Task: estimate the vdW-DF-cx result for TaCo2Ni [I-4m2].
Answer: magnetization M 0.34 μB/atom

Q: What does r²SCAN+rVV10 give for a 2D sheet of CrSeI [Pmmn, orthorhombic] (number of layers: 3)?
A: The magnetization M is 1.00 μB/atom.

Task: estimate the LDA result for Co₄Ni₅ [I4/mmm, tetragonal].
Answer: magnetization M 1.06 μB/atom

Task: estimate the HSE06 result for the (101) face of Nb₅Cr₄Fe [P4/mmm, tetragonal] (9.0 Å thick film).
Answer: magnetization M 0.78 μB/atom

Q: What does HSE06 give for a (110)-cut slab of MnFe₂Ge (thickness of about 8 Å, with substitution of the outermost Fe by Co)?
A: The magnetization M is 2.13 μB/atom.

Q: What does r²SCAN give for GdNiGa [P6̄2m, hexagonal]?
A: The magnetization M is 2.46 μB/atom.

Q: What does HSE06 give for the (112̄0) face of IrCo₂ [P6̄m2, hexagonal] (6.5 Å thick film) (remark: not the ground state; doubtful: the run may have ended in a false, metastable or unconverged electronic or spin state)?
A: The magnetization M is 1.62 μB/atom.

Q: What does PBEsol give for the (001) face of V₄AlSe₈ [F4̄3m, cubic] (15.1 Å thick film)?
A: The magnetization M is 0.37 μB/atom.

Task: estimate the BEEF-vdW result for Fe₄CoPd₂Ni [I4/mmm, tetragonal].
Answer: magnetization M 1.73 μB/atom

Q: What does r²SCAN give for the (001) face of EuH₂ [Pnma, orthorhombic] (6.9 Å thick film)?
A: The magnetization M is 2.33 μB/atom.

Task: estimate the r²SCAN result for orthorhombic GdMnO₃ (remark: not the ground state).
Answer: magnetization M 2.20 μB/atom

Q: What does r²SCAN-L give for VSe₂ [R3m, rhombohedral]?
A: The magnetization M is 0.33 μB/atom.

Task: estimate the PBEsol result for the (100) surface of Co2Cu5 [C2/m] (4.1 Å film).
Answer: magnetization M 0.51 μB/atom

Q: What does rVV10 give for Cr₂AsPS₈ [Cm, monoclinic]?
A: The magnetization M is 0.50 μB/atom.

Q: What does r²SCAN+rVV10 give for Pt4NiAlCo4 [Cmmm]?
A: The magnetization M is 0.95 μB/atom.

Q: What does LDA give for the (110) face of CrMn₂Si [Fm3̄m, cubic] (3.9 Å thick film) (remark: doubtful)?
A: The magnetization M is 0.46 μB/atom.

Task: estimate the HSE06 result for ReMoAu₁₀ [Imm2, orthorhombic].
Answer: magnetization M 0.49 μB/atom

Task: estimate the PBEsol result for the (100) face of CoNi₃Al₃ [Imm2, orthorhombic] (5.3 Å thick film).
Answer: magnetization M 0.18 μB/atom

Task: estimate the v2-sregTM result for the (110) face of VCrIrSi [F4̄3m, cubic] (6.2 Å thick film) (remark: doubtful).
Answer: magnetization M 0.40 μB/atom

Q: What does r²SCAN give for the (100) face of Fe₅Ga [Cmmm, orthorhombic] (5.9 Å thick film)?
A: The magnetization M is 2.30 μB/atom.

Task: estimate the PBEsol result for the (100) surface of CsK2OsO4 [I-4m2] (9.6 Å film).
Answer: magnetization M 0.12 μB/atom

Q: What does r²SCAN give for the (101̄0) face of PdNiF₆ [R3̄, rhombohedral] (7.1 Å thick film)?
A: The magnetization M is 0.16 μB/atom.

Q: What does PBEsol give for the (010) face of Fe₉Ge [C2/m, monoclinic] (7.9 Å thick film)?
A: The magnetization M is 2.09 μB/atom.

Task: estimate the HSE06 result for the (100) face of orthorhombic YFeO₃ (8.3 Å thick film) (remark: doubtful: the run may have ended in a false, metastable or unconverged electronic or spin state).
Answer: magnetization M 0.87 μB/atom

Q: What does PBEsol give for the (101̄0) face of Ti₂CoGa₃ [P6₃/mmc, hexagonal] (8.7 Å thick film)?
A: The magnetization M is 0.17 μB/atom.

Task: estimate the PBEsol result for the (001) face of ScFe₄As₂ [P4₂/mnm, tetragonal] (9.3 Å thick film).
Answer: magnetization M 1.00 μB/atom

Task: estimate the PBEsol+SOC result for the (101̄0) face of Pd₂NiAu [R3̄m, rhombohedral] (4.8 Å thick film).
Answer: magnetization M 0.36 μB/atom

Task: estimate the r²SCAN result for the (010) face of CoPt₃Ni₂ [C2/m, monoclinic] (8.0 Å thick film).
Answer: magnetization M 0.86 μB/atom

Task: estimate the HSE06 result for RbGdTe₄ [P4/nbm, tetragonal].
Answer: magnetization M 1.17 μB/atom

Task: estimate the r²SCAN+rVV10 result for a 2D sheet of Co₂TeO₃Cl₂ [P2₁/m, monoclinic] (1-layer slab).
Answer: magnetization M 0.75 μB/atom

Q: What does PBEsol give for the (110) face of Hf₃TaFe₄ [P4/mmm, tetragonal] (8.7 Å thick film)?
A: The magnetization M is 0.07 μB/atom.

Q: What does r²SCAN give for the (010) face of Ti₄CoAl₃ [Cm, monoclinic] (4.5 Å thick film)?
A: The magnetization M is 0.58 μB/atom.